With r²SCAN, we obtain for the H_i–N_i pair in gallium mononitride (charge 0, C1 symmetry, local vibrational mode: the 8th highest of 8, in a phonon gap) (remark: its lab check passed, but had no case like this) a harmonic vibrational frequency of 420 cm^-1, a harmonic vibrational frequency of the deuterated defect (H → D) of 412 cm^-1, a localised-mode wavenumber in the harmonic approximation for ¹⁵N rather than ¹⁴N on the defect's N site of 418 cm^-1 and a harmonic vibrational frequency with one ¹⁴N atom 1.02 Å from the defect's H replaced by ¹⁵N of 412 cm^-1.

Calculations on Tl5Ca3 (space group Cmcm) (r2SCAN structure, axes b < a < c) with r2SCAN + Boltzmann transport with a constant mean free path (remark: this method missed its lab check; a component's sign depends on the scattering that is assumed; the bands' parts of the mean Hall coefficient nearly cancel, so unequal scattering could change even its sign) yield a weak-field ordinary Hall coefficient at 295 K with the magnetic field along the a axis of -6.04 ×10⁻¹⁰ m³/C, a low-field Hall coefficient R0 for H ∥ b at T = 295 K of 0.724 ×10⁻¹⁰ m³/C, a 295 K low-field ordinary Hall coefficient (B along c, electrons negative, holes positive) of 0.907 ×10⁻¹⁰ m³/C and a direction-averaged initial slope dρ_H/dB of the ordinary Hall resistivity at 295 K (negative if electron-like) of -1.47 ×10⁻¹⁰ m³/C.

Calculations on an O vacancy (charge +1; the missing O was bonded to 3 Ga; nearest metals Ga at 1.7 Å, Ga at 2.7 Å, Ga at 2.7 Å, Ga at 3.2 Å and Ga at 3.3 Å) in amorphous In-Ga oxide (In:Ga = 1:5) with HSE06 (remark: not checked against measurements; a learned potential made the glass) yield an energy measured from the midpoint of the two neighbouring charge states' energies (never thermodynamically stable if positive) of 1.26 eV.

Calculations on bulk brookite (Pbca) TiO2 with PBEsol on r2SCAN+rVV10 geometries (remark: not checked against measurements; these methods wrongly put other TiO2 phases below rutile) yield an E − E_bulk(rutile, P42/mnm) of -41.9 meV per cation.

Calculations on 1.85 at.% Al-substituted Si (Fd-3m, impurity density 9.2×10²⁰ cm⁻³) (periodic array of neutral dopants, at the undoped r2SCAN lattice, no spin-orbit coupling) with TASK on r2SCAN geometries (remark: not checked against measurements) yield a penetration of the Fermi level into the valence band of the impurity-free host with as many holes in a uniform negative background of 0.323 eV.

Calculations on the Al_Si–Co_i pair in elemental silicon (charge 0, spin 1, about C3v symmetry, nucleus: Si with 4 Si at 2.35 to 2.36 Å, 4.53 Å from the atom with the most spin, mean of 3 alike) with HSE06 (remark: the isotropic part lacks core polarization) yield a Si-29 contact hyperfine constant of -3.62 MHz and a ²⁹Si anisotropic HFCC A_aniso (A∥ = A_iso + 2A_aniso) of -0.42 MHz.

With ωB97X-D3(BJ), we obtain for gaseous MnMe(CO)3⁻ (doublet, anion of: tricarbonyl(methyl)manganese) a lowest net spin Nα − Nβ on one CO ligand (Hirshfeld partitioning) of -0.05 and a maximum Hirshfeld spin on an individual carbonyl ligand of 0.06.

Calculations on the Sn_Hf–H_i pair in monoclinic hafnium(IV) oxide (space group P21/c) (charge 0, spin 1/2, about C1 symmetry, nucleus: O with 1 H at 0.97 Å, 2 Hf at 2.14 to 2.24 Å and 1 Sn at 2.29 Å, 2.29 Å from the atom with the most spin) with r2SCAN on HSE06 geometries (remark: this charge is never the stable one; in a test radical the isotropic part was over 25% off the all-electron value) yield a ¹⁷O isotropic hyperfine coupling constant of -81.0 MHz and a ¹⁷O dipolar hyperfine coupling T (A∥ = a_iso + 2T) of -8.57 MHz.

With rev-vdW-DF2, we obtain for the reaction Ni(Cp)* + O* → Ni* + cyclo[CH(O)CHCHCHCH]* on Ni(111) (remark: this method missed its lab check; the path may rise further; only an estimate, as no saddle converged) an activation energy Ea (reference: reactants adsorbed separately) of 1.51 eV.

With DLPNO-CCSD(T)/CBS//B3LYP-D4 plus ωB97M-V/SMD solvation, we obtain for the cleavage of the Ge–H bond in the GeH(SiH3)F–H cluster model of SiGe by HF2⁻ in aqueous solution (3 further explicit waters, etchant at 1 mol/L, associative path) (remark: this method missed its lab check) a Gibbs free energy of the reactant complex relative to the separated reactants at 25 °C of 20.6 kJ mol⁻¹, a G_rel of the intermediate (adduct, 25 °C, separated reactants as reference) of 22.3 kJ mol⁻¹, a G(TS2) − G(separated reactants) for the Ge–H bond-breaking and H-transfer step at 25 °C of 134.3 kJ mol⁻¹ and a ΔG of the product complex vs. separated reactants (25 °C) of 0.4 kJ mol⁻¹.

Calculations on an In atom (bonded to 5 O; to 6 O without the defect; 3.89 Å from the defect) at an O vacancy holding two H (charge 0; as two H on metals; the missing O was bonded to 1 In, 1 Ga and 1 Zn; nearest metals Zn at 2.6 Å, In at 2.6 Å, Ga at 2.7 Å, Zn at 2.9 Å and Zn at 3.2 Å) in low-density non-crystalline InGaZnO4 (mass density 5.53 g/cm³) with HSE06 on r2SCAN geometries (remark: such values missed their lab check, which had only other elements; a learned potential made the glass) yield a ¹¹⁵In quadrupole coupling C_Q (eQV_zz/h) of 365 MHz.

With r²SCAN, we obtain for the Si_Al–O_i pair in α-aluminum(III) oxide (charge -1) (remark: such values missed their lab check) an initial-state O 1s core-level shift (CLS) in binding energy vs. pristine bulk, mean over 2 atoms 6.3 Å from the defect centre of -0.85 eV.